rSCAN predicts that YScN$_2$ in P4/mmm (remark: without LO-TO splitting) has a highest phonon wavenumber at q = 0 (without LO–TO splitting) of 535 cm^-1. MACE-MPA-0+D3(BJ) (machine-learned potential) gives 1T-tin diselenide in P$\bar{3}$m1 (-1.5% strain applied along the [0001] axis) (remark: without LO-TO splitting) a highest phonon wavenumber at q = 0 (without LO–TO splitting) of 212 cm^-1. PET-OMat-S (machine-learned potential) gives Mn$_3$Co$_2$PtGe$_6$ in Cmmm (remark: without LO-TO splitting) a highest phonon wavenumber at q = 0 (without LO–TO splitting) of 338 cm^-1. PET-OMAD-S+D3(BJ) (machine-learned potential) gives RbMg$_2$AsSe in I$\bar{4}$m2 (-1.5% (001) biaxial strain, out-of-plane dimension fixed) (remark: without LO-TO splitting) a highest phonon wavenumber at q = 0 (without LO–TO splitting) of 340 cm^-1. DFT (PBE) predicts that zinc rhodium oxide spinel (remark: without LO-TO splitting) has a highest phonon wavenumber at q = 0 (without LO–TO splitting) of 575 cm^-1. PET-OMAD-S (machine-learned potential) gives Ag$_2$PbPAs in P4mm (remark: without LO-TO splitting) a highest phonon wavenumber at q = 0 (without LO–TO splitting) of 190 cm^-1. MACE-MPA-0 (machine-learned potential) predicts that Li$_2$TaSbO$_6$ in R$\bar{3}$ (remark: without LO-TO splitting) has a highest phonon wavenumber at q = 0 (without LO–TO splitting) of 813 cm^-1. MACE-MPA-0 (machine-learned potential) predicts that MgCdZn$_2$O$_4$ in Pm (remark: without LO-TO splitting) has a highest phonon wavenumber at q = 0 (without LO–TO splitting) of 547 cm^-1. MACE-MPA-0 (machine-learned potential) gives Ag2TaNbO6 in R3 (remark: without LO-TO splitting) a highest phonon wavenumber at q = 0 (without LO–TO splitting) of 868 cm^-1. MACE-MPA-0 (machine-learned potential) predicts that CeTi2Sn2Sb in P4mm (remark: without LO-TO splitting) has a highest phonon wavenumber at q = 0 (without LO–TO splitting) of 191 cm^-1. DFT (PBEsol) gives B3Sb2As in Imm2 (-1.5% biaxial strain in the (001) plane) (remark: without LO-TO splitting) a highest phonon wavenumber at q = 0 (without LO–TO splitting) of 690 cm^-1. Stillinger-Weber (force field) gives CdZnS2 in P-4m2 (-4.5% uniaxial strain along [100]) (remark: without LO-TO splitting) a highest phonon wavenumber at q = 0 (without LO–TO splitting) of 458 cm^-1.